Q: What does MACE-MPA-0 (machine-learned potential) give for a nitrogen atom occupying a carbon lattice site (N_C) in Ti3C2Si [P63/mmc, no. 194] (1-in-16 replacement)?
A: The ΔE_sub is -1.77 eV.

Task: estimate the MS2 result for a fluorine atom occupying an oxygen lattice site (F_O) (next to 1 Ga and 3 Zn) in InGaZnO4 [R3m, no. 160] (1-in-16 replacement) (remark: doubtful: it includes the strain energy of another functional's geometry).
Answer: ΔE_sub 0.16 eV

Q: What does DFT (LDA) give for a ruthenium atom occupying a gallium lattice site (Ru_Ga) in GaP [P3m1, no. 156] (1-in-18 replacement) (remark: doubtful: it includes the strain energy of another functional's geometry)?
A: The ΔE_sub is 1.63 eV.

Task: estimate the DFT-PBEsol result for a niobium atom occupying a germanium lattice site (Nb_Ge) (site 2 of 2) in ZrGe3O8 [Immm, no. 71] (1-in-6 replacement).
Answer: ΔE_sub -2.55 eV

Q: What does DFT-PBE give for an arsenic atom occupying a tellurium lattice site (As_Te) in PbCdSeTe [R3m, no. 160] (biaxially strained by +3% in the ordered crystal's own (0001) plane, 1 out of 7) (remark: doubtful: it includes the strain energy of another functional's geometry)?
A: The ΔE_sub is 1.13 eV.

Task: estimate the DFT-PBE result for P substituting for As in zinc-blende InAs [F-43m] (1 in 16).
Answer: ΔE_sub 0.05 eV

Task: estimate the DFT-PBEsol result for an oxygen atom occupying a nitrogen lattice site (O_N) (next to 6 Sc) in Sc2InN3 [P-3m1, no. 164] (1-in-12 replacement).
Answer: ΔE_sub -2.44 eV

Q: What does DFT-PBEsol give for a palladium atom occupying a cobalt lattice site (Pd_Co) (site 1 of 2) in LiCo2 [P63/mmc, no. 194] (1-in-24 replacement)?
A: The ΔE_sub is -0.35 eV.